Computed values

an isolated pair of neutral Ar and Rh atoms, lowest electronic state found, the interaction energy over the bare nuclei's repulsion; scalar-relativistic r²SCAN (remark: not checked against measurements); screening function at an interatomic distance of 2 Å 0.000201; screening function at an interatomic distance of 2.2 Å 9.52e-05; screening function at an interatomic distance of 2.4 Å 6.75e-05; screening function at an interatomic distance of 2.6 Å 3e-05; screening function at an interatomic distance of 2.8 Å 1.01e-05; screening function at an interatomic distance of 3 Å 8.47e-07
ZrO2:Zn (Pca2₁, 3.12% cation-site substitution, 1.56% of O sites vacant for charge balance), ε_biax = 0%, (111) film, one Zr31ZnO63 SQS, monodomain, axes: 1 long, 3 along P (P = 0 in fluorite); r²SCAN+rVV10 (remark: not checked against measurements); elastic constant C44 80 GPa; elastic constant C55 79 GPa; elastic constant C66 113 GPa
tetragonal zirconium trialuminide; r²SCAN + Boltzmann transport with electron-phonon scattering (remark: this method missed its lab check on Hall coefficients for a constant mean free path); normal Hall coefficient at 295 K (low field along a, negative for n-type conduction) -3.27 ×10⁻¹⁰ m³/C; low-field ordinary Hall coeff. (295 K, B ∥ c, n-type negative) 1.24 ×10⁻¹⁰ m³/C; orientationally averaged weak-field ordinary Hall coefficient at 295 K -1.76 ×10⁻¹⁰ m³/C; phonon-limited μ_H at 295 K (from directional averages) 18 cm²/Vs
Ge (space group Fd-3m), in shear on (110) along [001], other stresses relaxed; DFT (r2SCAN); true shear stress at a shear strain of 21% 11.7 GPa; true shear stress at a shear strain of 24.5% 12.4 GPa; true shear stress at a shear strain of 28% 12.7 GPa; true shear stress at a shear strain of 31.5% 12.3 GPa
gaseous trimethoxy(phenyl)silane (SiPh(OMe)3), O atom (bonded to C and Si; one of 3 alike), isolated gas-phase molecule; r²SCAN on r²SCAN+rVV10 geometries; O Bader charge (ground state) -1.39 e; final-state partial charge on O from Bader analysis, including the charge of the core hole -0.77 e; spread of initial-state O 1s binding-energy shifts over like sites (maximum minus minimum) 0.08 eV
gas-phase reaction Hhfac → CF3C(OH)CHCO + CF3, Hhfac: hexafluoroacetylacetone (enol), hfac: hexafluoroacetylacetonate; ωB97M-V//PBE0-D3(BJ) (remark: not checked against measurements); heat of reaction, ΔH, at 298 K 375.8 kJ/mol
chlorinated rutile TiO2(110), with 2.6 terminal Cl and 2.6 bridging Cl per nm², surface Ti atom (bonded to 4 O and 2 Cl; 2.6 Å below the surface's top heavy atom); PBEsol ΔSCF on r²SCAN+rVV10 geometries (remark: its lab check passed, but had no case like this; the substrate's Ti line converged slowly; less sure, as electrons probably drifted into a level that the hole pulls down; less sure for a transition metal in a compound); ΔE_B(Ti 2p3/2) relative to the substrate line -0.13 eV
AlH3 adsorbed on the Ru(0001) surface; detailed balance with unit sticking on rev-vdW-DF2 (remark: this method missed its lab check on binding energies); log₁₀ of the desorption rate coefficient in s⁻¹ at 200 °C -22.3; log₁₀ of the desorption rate coefficient in s⁻¹ at 300 °C -15.6; log₁₀ of the desorption rate coefficient in s⁻¹ at 400 °C -11.0
the aqueous conversion of [Co(C2H3N4)(H2O)5]⁺ (octahedral, quartet, ligand bound by 1 ring N) to [Co(C2H4N4)(OH)(H2O)3]⁺ (square pyramidal, quartet, ligand bound by 1 ring N, protonated at ring N), balanced by liquid water; ligand, in any protonation state: 3-amino-1,2,4-triazole; LC-ωPBE-D3(BJ)/SMD//B3LYP-D4 with no outer waters (remark: not checked against measurements); ΔG° at 25 °C -0.3 kJ/mol
Si-doped wurtzite ZnO with Si on 4.17% of cation sites and charge-compensating vacancies on 4.17% of cation sites, cell and ions relaxed to zero stress, single Zn44Si2O48 SQS cell; DFT (LDA) (remark: not checked against measurements); longitudinal wave velocity along the c axis at constant electric displacement 6.30 km/s
gas-phase reaction SnMe2F2 → SnMeF2 + Me; a collision-limit estimate on ωB97M-V//PBE0-D3(BJ) (remark: not checked against measurements); log₁₀ of the upper-bound high-pressure-limit rate coefficient in s⁻¹ at 200 °C -13.5; log₁₀ of the upper-bound high-pressure-limit rate coefficient in s⁻¹ at 300 °C -7.9; log₁₀ of the upper-bound high-pressure-limit rate coefficient in s⁻¹ at 400 °C -3.9
Al2O3 on As-terminated GaAs(001), Ga atom (bonded to 4 As at 2.45 to 2.46 Å; 8.2 Å into the GaAs from the interface) in a stack; hybrid DFT (HSE06) (remark: one small model of the interface); IAO atomic charge of gallium in the electronic ground state 0.08 e
AlCl adsorbed on the W(110) surface; detailed balance with unit sticking on rev-vdW-DF2 (remark: this method missed its lab check on binding energies); log₁₀ of the desorption rate coefficient in s⁻¹ at 200 °C -13.7; log₁₀ of the desorption rate coefficient in s⁻¹ at 300 °C -8.6; log₁₀ of the desorption rate coefficient in s⁻¹ at 400 °C -5.0
MoSi2 (moly disilicide) (space group I4/mmm, no. 139), free-standing (110) slab, 0.68 nm thick,, 3 atomic layers thick, top surface covered by an ordered oxygen overlayer at 5.6 atoms nm⁻², T = 300 K, current ∥ [1-1-1]; PBEsol on rescaled r²SCAN geometries (remark: not checked against measurements); ballistic conductance per unit width at E − E_F = -0.2 eV 4.29 G₀/nm; ballistic conductance per unit width at E − E_F = -0.1 eV 3.44 G₀/nm; ballistic conductance per unit width at E − E_F = +0.1 eV 3.83 G₀/nm; ballistic conductance per unit width at E − E_F = +0.2 eV 4.28 G₀/nm
CF2SH⁻ + F dissociation channel of electron attachment to an isolated CF3SH molecule, parent molecule: trifluoromethanethiol; ωB97M-V//ωB97X-D3(BJ) (remark: not checked against measurements); thermochemical onset at 0 K 3.69 eV
the reaction Al(CH3)Cl2* → Al(CH3)Cl* + Cl* on Al-terminated Al3Ta(110); r²SCAN+rVV10//rev-vdW-DF2 (remark: the same calculation in rev-vdW-DF2 missed its lab check); activation energy from the adsorbed reactant 0.59 eV; transition-state energy referenced to the vapor-phase reactant -1.56 eV